crystal & space group & system & functional & remark & result & experiment \\
\hline
β-CuCNS & R3m & -0.8% uniaxial strain along [11-20] & GLLB-SC & doubtful & electron band mass 1.68 m₀ & - \\
Sb & P63/mmc & - & LDA & - & theoretical bandgap 0.00 eV & Sb (amorphous): band gap 0.1 eV \\
Al5Cu3Ru & I-4m2 & -1.2% uniaxial strain along [100] & r²SCAN & - & length of lattice vector c 17.70 Å; ρ 5.122 g/cm3; mean nearest-neighbour (NN) spacing 2.421 Å; d_min(Al–first shell) 2.397 Å; distance from Al to its farthest first-shell neighbor 3.058 Å; average transverse strain 0.407 % & - \\
MgPb3Se6Sn2 & P3m1 & +2% uniaxial strain along [11-20] & HSE06 & - & theoretical bandgap 0.34 eV & - \\
Fe5PdPt6 & Immm & - & r²SCAN & - & net spin moment 1.57 μB per atom & - \\
Fe6GaTa & P4/mmm & - & TM & doubtful: it includes the strain energy of another functional's geometry & ΔHf -0.09 eV atom⁻¹ & - \\
HfSTe5Zr2 & Cm & -0.5% biaxial strain in the (001) plane & rev-vdW-DF2 & - & theoretical bandgap 0.00 eV & - \\
Al4As4GaInN2 & C2/m & - & vdW-DF-cx & doubtful: it includes the strain energy of another functional's geometry & ΔHf -0.28 eV atom⁻¹ & - \\
CCuNO & P2_1/m & -0.75% biaxial strain in the (001) plane & GW (G0W0@HSE06) & - & theoretical bandgap 5.10 eV & - \\
C16H10ZnN4O2 & P-1 & - & LDA & - & harmonic mean of the directional hole effective masses 2.659 m₀ & - \\
SSe2TeZn4 & P1 & - & r²SCAN & - & ΔHf -0.77 eV atom⁻¹ & - \\
AlAs6Ga4In3Sb2 & Pm & on the lattice of AlIn3Ga4P6Sb2 & HSE06 & - & theoretical minimum direct energy gap 0.627 eV & - \\
Zr2TiCu3 & P4/mmm & - & PBEsol+DMFT & - & theoretical bandgap 0.00 eV & - \\
AlGa7S8 & P3m1 & +2% biaxial strain in the (0001) plane & HSE06+D3 & - & theoretical minimum direct energy gap 2.332 eV; harmonic mean of the directional hole effective masses 0.683 m₀; strain energy per atom 7.103 meV atom⁻¹; average in-plane stress (tensile positive) 2.695 GPa & - \\
Ba3GeS4 & P4/mmm & - & PBEsol & - & mean atomic volume 29.3 Å3/atom & - \\
AgTiZn6 & P4/mmm & - & BEEF-vdW & - & near-Fermi-level density of states (DOS, window half-width ≈ 0.2 eV) 0.402 states/eV per atom & - \\